a-In–Ga–Zn–O with cation ratio In:Ga:Zn = 1:2:1, Ga atom (with a share of the trapped electrons; neighbours O at 1.91, 1.91 and 1.95 Å; nearest metal Ga at 2.48 Å; 1.52 Å from the defect) at an O vacancy (charge 0; the missing O was bonded to 1 In and 2 Ga; nearest metals Ga at 1.5 Å, Ga at 1.8 Å, In at 2.9 Å, In at 2.9 Å and Zn at 3.2 Å)
functional: LAK on r²SCAN geometries
remark: such values missed their lab check; a learned potential made the glass
quadrupole interaction constant C_Q of the ⁷¹Ga nucleus: -25.6 MHz
quadrupolar asymmetry parameter ηQ: 0.58

amorphous Ga-Zn oxide (Ga:Zn = 1:5), Ga atom (bonded to 4 O; 3.41 Å from the defect) at interstitial H (charge -1; as H on metal; nearest metals Zn at 1.7 Å, Zn at 1.8 Å, Zn at 2.9 Å, Zn at 3.0 Å and Ga at 3.1 Å)
functional: HSE06 on r²SCAN geometries
remark: such values missed their lab check; a learned potential made the glass; usually not the lowest form at this charge
quadrupole interaction constant C_Q of the ⁷¹Ga nucleus: 17.1 MHz

amorphous gallium-zinc oxide (5:1 Ga:Zn), Ga atom (bonded to 4 O; 3.44 Å from the defect) at interstitial H (charge +1; as a hydroxyl; nearest metals Ga at 2.4 Å, Ga at 2.5 Å, Ga at 2.7 Å, Ga at 3.1 Å and Ga at 3.4 Å)
functional: LAK on r²SCAN geometries
remark: such values missed their lab check; a learned potential made the glass; includes a lasting rearrangement of the glass
quadrupole interaction constant C_Q of the ⁷¹Ga nucleus: 7.9 MHz

amorphous indium-gallium oxide (1:5 In:Ga), Ga atom (bonded to 4 O at 1.85 to 1.89 Å) (the 2nd highest in coupling of 3 such), pristine structure from quench run 7
functional: LAK on r²SCAN geometries
remark: such values missed their lab check; a learned potential made the glass
quadrupole interaction constant C_Q of the ⁷¹Ga nucleus: 17.0 MHz

amorphous gallium-zinc oxide (2:1 Ga:Zn), Ga atom (bonded to 5 O; to 4 O without the defect; 3.93 Å from the defect) at an O vacancy (charge 0; the missing O was bonded to 2 Ga and 2 Zn; nearest metals Zn at 2.1 Å, Ga at 2.2 Å, Ga at 2.2 Å, Zn at 2.3 Å and Ga at 3.5 Å)
functional: LAK on r²SCAN geometries
remark: such values missed their lab check; a learned potential made the glass; the sign means little, as η is near 1
quadrupole interaction constant C_Q of the ⁷¹Ga nucleus: -14.1 MHz

amorphous-phase Ga2O3, Ga atom (bonded to 4 O; 3.33 Å from the defect) at an O vacancy holding two H (charge 0; as two H on metals; the missing O was bonded to 3 Ga; nearest metals Ga at 1.8 Å, Ga at 1.9 Å, Ga at 2.0 Å, Ga at 2.8 Å and Ga at 3.2 Å)
functional: LAK on r²SCAN geometries
remark: such values missed their lab check; a learned potential made the glass
quadrupole interaction constant C_Q of the ⁷¹Ga nucleus: -14.7 MHz

amorphous gallium-zinc oxide (1:1 Ga:Zn), Ga atom (with a share of the trapped electrons; neighbours O at 1.86, 1.92 and 1.96 Å; nearest metal Zn at 2.44 Å; 3.38 Å from the defect) at interstitial H (charge -1; as a hydroxyl; nearest metals Zn at 2.2 Å, Zn at 2.3 Å, Ga at 2.4 Å, Ga at 2.5 Å and Zn at 2.6 Å)
functional: r2SCAN meta-GGA
remark: such values missed their lab check; a learned potential made the glass; metals trap two of the electrons; includes a lasting rearrangement of the glass
quadrupole interaction constant C_Q of the ⁷¹Ga nucleus: -26.6 MHz
quadrupolar asymmetry parameter ηQ: 0.21

amorphous indium-gallium oxide (2:1 In:Ga), Ga atom (bonded to 4 O; 3.99 Å from the defect) at interstitial H (charge -1; as H on metal; nearest metals Ga at 1.7 Å, In at 1.9 Å, In at 2.9 Å, In at 3.2 Å and Ga at 3.6 Å)
functional: HSE06 on r²SCAN geometries
remark: such values missed their lab check; a learned potential made the glass; usually not the lowest form at this charge
quadrupole interaction constant C_Q of the ⁷¹Ga nucleus: 13.7 MHz

amorphous indium-gallium oxide (1:2 In:Ga), Ga atom (bonded to 4 O at 1.82 to 1.88 Å), pristine structure from quench run 7
functional: LAK on r²SCAN geometries
remark: such values missed their lab check; a learned potential made the glass
quadrupole interaction constant C_Q of the ⁷¹Ga nucleus: -19.5 MHz

a-In–Ga–Zn–O with cation ratio In:Ga:Zn = 1:4:1, Ga atom (bonded to 5 O; 1.97 Å from the defect) at an O vacancy (charge +2; the missing O was bonded to 1 In, 1 Ga and 1 Zn; nearest metals Ga at 2.0 Å, Zn at 2.3 Å, In at 2.8 Å, Ga at 3.1 Å and Zn at 3.1 Å)
functional: LAK on r²SCAN geometries
remark: such values missed their lab check; a learned potential made the glass; includes a lasting rearrangement of the glass
quadrupole interaction constant C_Q of the ⁷¹Ga nucleus: 21.8 MHz

a-In–Ga–Zn–O with cation ratio In:Ga:Zn = 2:3:1, Ga atom (bonded to 4 O; 3.25 Å from the defect) at an O vacancy with one H 3.0 Å away (charge -1; as H on metal; the missing O was bonded to 2 Ga and 1 Zn; the metals nearest to the vacant site are Zn at 1.8 Å, In at 2.0 Å, In at 2.5 Å, Ga at 3.3 Å and Ga at 3.5 Å)
functional: LAK on r²SCAN geometries
remark: such values missed their lab check; a learned potential made the glass; metals trap two of the electrons, and in HSE06 such forms are almost never as stable as charge +1; includes a lasting rearrangement of the glass
quadrupole interaction constant C_Q of the ⁷¹Ga nucleus: 19.9 MHz